compound	space group	case	functional	result
W5Al	Cmmm	-	DFT (r2SCAN)	ΔEf 0.04 eV per atom
Fe5GaGe2	I4/mmm	-	DFT (r2SCAN)	degree of cancellation of the positive thermal expansivity contribution by negative-γ phonon modes at T = 300 K (r2SCAN meta-GGA) 0.00 %; r2SCAN full-QHA average linear CTE at 300 K 14.1 ppm/K; Young's modulus × (r2SCAN average linear CTE at 300 K)² 26.5 J/(m³ K²)
Li8Pb3	R-3m	-	r²SCAN+rVV10	density 5.48 g cm⁻³; ΔE vs. competing phases -3 meV/atom; cohesion energy 2.41 eV per atom; DOS(EF) 0.19 per eV per atom
NdCd6	I4/mmm	-	DFT (r2SCAN)	density 8.51 g cm⁻³; ΔE vs. competing phases 63 meV/atom; DOS(EF) 0.41 per eV per atom
NaLaScSbO6	P2_1	temperature: 300	Boltzmann equation in r²SCAN	average κL (r2SCAN, 300 K) 3.08 W m-1 K-1; lowest principal lattice thermal conductivity at 300 K from the phonon Boltzmann equation with r2SCAN force constants 2.38 W m-1 K-1; κL anisotropy (max/min) at 300 K from the r²SCAN phonon BTE 1.48; r2SCAN BTE mode-averaged phonon linewidth normalized by frequency at 300 K 3.18 %; r2SCAN BTE coherent share of κ_lat at 300 K 17.25 %
ordered Sr0.75Ca0.25S	Cmmm	-	a thermal average over PBEsol's bands (fitted to HSE06's, with spin-orbit coupling)	conductivity effective mass of holes from the HSE06 band structure 0.941 m_e
CrB-type ZrAl	Cmcm	(021) surface	r²SCAN+rVV10	surface formation energy 2.12 J m⁻²
Ag2Si	Fm-3m	-	DFT (r2SCAN)	mean atomic volume 18.2 Å³/atom